When ordered Sn0.5Si0.5O2 (space group Pmn21, #31) (ordered Pm structure with 33% unlike-atom pairs) is calculated with PBEsol, the energy per atom referenced to the Pmn21 atomic arrangement is 0.002 meV per atom.

When NaMgAs (space group P4/nmm, #129) is calculated with r2SCAN, the VRH shear modulus G is 22.71 GPa, the Hill Young's modulus EH is 56.44 GPa, the C11 is 84.46 GPa, the C12 is 4.86 GPa and the C13 is 20.35 GPa.

We ran HSE06@PBE on an atomically thin sheet of SnPtSe4 and found that its theoretical minimum direct energy gap is 1.863 eV.

We ran LDA on ordered Ti0.5Hf0.5O2 (space group F-43m, #216) ((001) plane strained biaxially by +1%) and found that its energy difference ΔE with respect to the unstrained lattice is 0.948 meV per atom and its mean in-plane normal stress in the tension-positive convention is 0.580 GPa.

We ran rev-vdW-DF2 on cubic perovskite PbSnO3 and found that its electron effective mass m* is 0.20 m_e.

We ran PBE on ordered Al0.5Ga0.5As0.5P0.5 (space group Pmm2, #25) ((010) plane strained biaxially by -2.4%) and found that its directional harmonic mean hole mass ⟨1/mh*⟩⁻¹ is 0.224 m_e, its energy difference ΔE with respect to the unstrained lattice is 13.05 meV per atom and its mean in-plane normal stress in the tension-positive convention is -3.949 GPa.

We ran PBE on CdSiNSb (space group P3m1, #156) (at 1.5 GPa) and found that its average volume per atom is 21.3 Å³/atom.

We ran PBE on VTaNbC3 (space group Cm, #8) and found that its D(E) averaged from about 0.4 eV below to about 0.4 eV above EF is 0.440 states/eV per atom.

When cubic SrZrO3 is calculated with HSEsol, the theoretical Eg is 4.83 eV.

When TaNbN (space group Cm, #8) (under uniaxial strain of -0.8% in the [100] direction) is calculated with PBE, the average volume per atom is 13.5 Å³/atom.

When CuNbO3 (space group R-3c, #167) is calculated with PBE, the electron effective mass m* is 0.53 m_e.

When In2AlAs2Sb (space group Imm2, #44) is calculated with r2SCAN, the a-axis length is 4.312 Å, the b lattice parameter is 4.344 Å, the c-axis length is 18.37 Å, the D_calc is 5.099 g/cm^3, the average nearest-neighbor distance ⟨dNN⟩ is 2.606 Å and the minimum first-shell distance around Al is 2.521 Å.

When ordered InP0.25As0.5Sb0.25 (space group Amm2, #38) is calculated with GFN1-xTB (tight binding) (remark: without LO-TO splitting), the top zone-centre optical mode is 327 cm^-1.

When ordered Ta0.5Nb0.5O2 (space group P-3m1, #164) is calculated with PBE+D3(BJ), the formation enthalpy is -2.28 eV per atom.

We ran LDA on ordered AlP0.5As0.5 (space group R3m, #160) ((0001) plane strained biaxially by -1%) and found that its directional harmonic mean hole mass ⟨1/mh*⟩⁻¹ is 0.296 m_e.

When ordered Ga0.5Al0.5Sb0.25As0.75 (space group Fmm2, #42) (at 1 GPa) is calculated with HSE06@PBE, the theoretical minimum direct energy gap is 1.439 eV.

When HfFeGe (space group P-62m, #189) ((10-10) plane strained biaxially by -3%) is calculated with PBEsol (remark: doubtful), the energy difference ΔE with respect to the unstrained lattice is 27.59 meV per atom.

We ran LDA on Ge (space group P63/mmc, #194) (remark: doubtful) and found that its mean Fermi velocity ⟨vF⟩ is 12.85 10⁵ m/s.

When Ca2ScNbO6 (space group P4/mmm) is calculated with r2SCAN, the average volume per atom is 12.9 Å³/atom.

When ordered Hf0.5Zr0.5GeO4 (space group I-4, #82) (+2% (100) biaxial strain, out-of-plane dimension fixed) is calculated with MACE-MPA-0 (machine-learned potential), the energy difference ΔE with respect to the unstrained lattice is 11.92 meV per atom and the mean in-plane normal stress in the tension-positive convention is 8.497 GPa.

We ran HSE06 on W2TiVO8 (space group Immm) (+1.2% biaxial strain in the (001) plane) (remark: not the ground state) and found that its theoretical Eg is 0.00 eV.

When Hf2ZrBC2 (space group P3m1, #156) (under uniaxial strain of -1% in the [0001] direction) is calculated with PBE, the average lateral strain is 0.247 %.

We ran r²SCAN+D3(BJ) on Sb3InO4Se2 (space group Amm2, #38) and found that its D(E) averaged from about 0.2 eV below to about 0.2 eV above EF is 0.054 states/eV per atom.

We ran LAK on ordered PtS0.5Se1.5 (space group Pm, #6) (ordered Pm structure with 33% unlike-atom pairs) (remark: doubtful: it includes the strain energy of another functional's geometry) and found that its energy per atom referenced to the P2/m atomic arrangement is 2.552 meV per atom.